Computed values

formula; system; theory; remark; result
glassy InGaZnO₄; "O atom (of a hydroxyl; neighbours Ga at 1.97 Å (which has 5 O), In at 2.15 Å (6 O); H at 0.975 Å; 0.98 Å from the defect) at interstitial H (charge -1; as a hydroxyl; nearest metals Zn at 2.2 Å, Zn at 2.3 Å, Ga at 2.4 Å, In at 2.7 Å and In at 3.0 Å)"; r2SCAN ΔSCF; "a learned potential made the glass; it may ionize in a larger cell; metals trap two of the electrons, and in HSE06 such forms are almost never as stable as charge +1; includes a lasting rearrangement of the glass; without the cell's charged background, about 0.2 eV higher per unit of positive charge"; core-level O 1s binding-energy shift (relative to its element's mean in the defect-free film) 1.39 eV
a-InGaZnO (In:Ga:Zn = 5:1:6); O atom (of those within 4 Å) whose 1s level changes most at an O vacancy (charge +2); HSE06 ΔSCF on r2SCAN geometries; "not checked against measurements; a learned potential made the glass; without the cell's charged background, about 0.2 eV higher per unit of positive charge; some sites aren't minima in HSE06; some sites include a lasting rearrangement of the glass"; "core-level O 1s binding-energy shift (relative to its element's mean in the defect-free film, mean over 16 sites) 0.29 eV; core-level O 1s binding-energy shift (relative to its element's mean in the defect-free film, lowest of 16 sites) -0.91 eV; core-level O 1s binding-energy shift (relative to its element's mean in the defect-free film, highest of 16 sites) 1.37 eV"
(101) face of alpha-cristobalite SiO₂ carrying 4.9 hydroxyls per square nanometre as single silanols; "O atom (in C3H8AlO2; bonded to C and Al; accepting an H bond from O) of the adsorbed product of the step O-AlMe(OiPr)* + H2O → O-Al(OH)(OiPr)* + CH4 (earlier: AlMe2(OiPr) monomer binds at O-H and loses Me as CH4), coverage 0.61 per nm²"; r2SCAN ΔSCF on r2SCAN+rVV10 geometries; "not checked against measurements; the product may have lower forms"; "core-level O 1s binding-energy shift (relative to O bonded to C and Al in gaseous AlMe2(OiPr)) 0.05 eV; initial-state part of the O 1s shift (relative to O bonded to C and Al in gaseous AlMe2(OiPr)) 0.60 eV; final-state (screening) part of the O 1s shift (relative to O bonded to C and Al in gaseous AlMe2(OiPr)) -0.55 eV"